barium titanium tin oxide (Ba₂TiSnO₆) (P4mm) | PBE | mixing energy relative to BaTiO₃ and BaSnO₃ in the R3m structure -4.587 meV atom⁻¹